Computed values

MgCd<sub>2</sub>P<sub>2</sub> in P-3m1, no. 164
functional: r2SCAN+rVV10
density: 5.08 g/cm³
energy above competing phases: 42 meV/atom
cohesive energy: 2.62 eV/atom

NaRhGeO<sub>4</sub> in P2<sub>1</sub>/m, no. 11
functional: r²SCAN
density: 5.15 g/cm³
energy above competing phases: -7 meV/atom
cohesive energy: 4.67 eV/atom

Ca<sub>7</sub>Pb<sub>6</sub>La<sub>2</sub>Ge<sub>6</sub>Si<sub>3</sub>O<sub>34</sub> in Pm, no. 6
functional: r²SCAN
density: 5.43 g/cm³
energy above competing phases: 7 meV/atom
cohesive energy: 5.49 eV/atom

chalcopyrite CdSiAs<sub>2</sub>
functional: r²SCAN
density: 5.03 g/cm³
energy above competing phases: -48 meV/atom
cohesive energy: 3.07 eV/atom
observed: density = 5.12 g/cm³ (chalcopyrite, 298 K, X-ray)

Tl2Cd3Te4 in Pnma
functional: r2SCAN+rVV10
density: 6.95 g/cm³
energy above competing phases: 31 meV/atom
cohesive energy: 2.51 eV/atom

AcN in P63mc
functional: r²SCAN
density: 8.02 g/cm³
energy above competing phases: -173 meV/atom
cohesive energy: 5.45 eV/atom

FeO in Ama2, no. 40
functional: r2SCAN+U
density: 5.04 g/cm³
energy above competing phases: 45 meV/atom
observed: FeO (wüstite, NaCl type, Fm-3m): density = 5.7 g/cm³ (iron-deficient Fe1-xO)

V2OF9 in P-1
functional: r2SCAN+U+rVV10
density: 3.15 g/cm³
energy above competing phases: 51 meV/atom

Ti<sub>3</sub>Si<sub>2</sub>N<sub>6</sub> in P-3m1, no. 164
functional: r²SCAN
density: 4.15 g/cm³
energy above competing phases: 94 meV/atom
cohesive energy: 6.27 eV/atom
states at Fermi level: 0.23 per eV per atom

Ca2AgO3 in C2/c
functional: r²SCAN
density: 4.85 g/cm³
energy above competing phases: 29 meV/atom
cohesive energy: 4.79 eV/atom

ZrNb2 in P63/mmc
functional: r2SCAN+D4
density: 7.69 g/cm³
energy above competing phases: 31 meV/atom
states at Fermi level: 1.35 per eV per atom

MgPt5Si in P4/mmm
functional: r²SCAN
density: 15.86 g/cm³
energy above competing phases: 11 meV/atom
cohesive energy: 5.66 eV/atom
states at Fermi level: 0.60 per eV per atom

Ni<sub>2</sub>FeS<sub>3</sub> in P-62m, no. 189
functional: r²SCAN
density: 5.19 g/cm³
energy above competing phases: 19 meV/atom
cohesive energy: 4.29 eV/atom

2H-SiC in P63mc
functional: r2SCAN+rVV10
density: 3.23 g/cm³
energy above competing phases: -319 meV/atom
cohesive energy: 6.58 eV/atom
observed: density = 3.2 g/cm³ (2H wurtzite, single crystal, X-ray density, X-ray diffraction); SiC (phase not stated): cohesive energy = 6.34 eV per atom

Na4Al2TaNbO10 in Pm
functional: r²SCAN
density: 4.46 g/cm³
energy above competing phases: 23 meV/atom
cohesive energy: 5.81 eV/atom

Zn2GeS2 in Imm2
functional: r²SCAN
density: 4.38 g/cm³
energy above competing phases: 50 meV/atom
cohesive energy: 3.28 eV/atom

KNaCuAsO4 in I-4
functional: r2SCAN+rVV10
density: 4.05 g/cm³
energy above competing phases: 58 meV/atom
cohesive energy: 4.13 eV/atom

LaSbTe in P4/nmm, no. 129
functional: r2SCAN+rVV10
density: 6.90 g/cm³
energy above competing phases: 6 meV/atom
cohesive energy: 4.64 eV/atom
states at Fermi level: 0.22 per eV per atom

Hf<sub>7</sub>C<sub>5</sub>Cl<sub>4</sub> in P3m1, no. 156
functional: r²SCAN
density: 9.32 g/cm³
energy above competing phases: 39 meV/atom
cohesive energy: 6.92 eV/atom
states at Fermi level: 0.20 per eV per atom

SrZnGaSi5As2 in P-3m1
functional: r²SCAN
density: 3.93 g/cm³
energy above competing phases: 39 meV/atom
cohesive energy: 3.88 eV/atom

Y<sub>4</sub>ZnS<sub>3</sub> in I4/mmm, no. 139
functional: r²SCAN
density: 4.86 g/cm³
energy above competing phases: 11 meV/atom
cohesive energy: 5.15 eV/atom
states at Fermi level: 0.31 per eV per atom

KBaBiWO<sub>6</sub> in Cm, no. 8
functional: r²SCAN
density: 7.22 g/cm³
cohesive energy: 5.30 eV/atom

Sr<sub>3</sub>WO<sub>6</sub> in I4<sub>1</sub>/a, no. 88, spin-paired calculation
functional: r2SCAN+U
density: 6.29 g/cm³

ScIn<sub>7</sub>N<sub>8</sub> in P3m1, no. 156
functional: r2SCAN+rVV10
density: 6.51 g/cm³
cohesive energy: 4.19 eV/atom

BaSr4Au in C2/c
functional: r²SCAN
density: 3.71 g/cm³

CaRuIr in Imma, no. 74
functional: r²SCAN
density: 10.32 g/cm³
energy above competing phases: 73 meV/atom
cohesive energy: 5.40 eV/atom
states at Fermi level: 0.77 per eV per atom

Cs<sub>2</sub>Hg<sub>2</sub>ZnSnSb<sub>4</sub> in Pmn2<sub>1</sub>, no. 31
functional: HSE06
density: 6.55 g/cm³
energy above competing phases: 43 meV/atom

CoBe<sub>4</sub> in I4/m, no. 87
functional: r²SCAN
density: 3.88 g/cm³
cohesive energy: 4.14 eV/atom
states at Fermi level: 0.235 per eV per atom

MgGaAl4 in Cmcm
functional: optB86b-vdW
density: 3.19 g/cm³
energy above competing phases: 77 meV/atom
states at Fermi level: 0.38 per eV per atom

Ga<sub>2</sub>SnGe<sub>5</sub> in P-42m, no. 111
functional: r²SCAN
density: 5.28 g/cm³
energy above competing phases: 89 meV/atom
cohesive energy: 3.44 eV/atom
states at Fermi level: 0.44 per eV per atom

TaW<sub>3</sub> in P4/mmm, no. 123
functional: GGA-PBEsol
density: 18.90 g/cm³
energy above competing phases: 4 meV/atom
states at Fermi level: 0.39 per eV per atom

AcSbTe in P4/nmm, no. 129
functional: r2SCAN+rVV10
density: 7.81 g/cm³
energy above competing phases: 13 meV/atom
cohesive energy: 4.53 eV/atom
states at Fermi level: 0.18 per eV per atom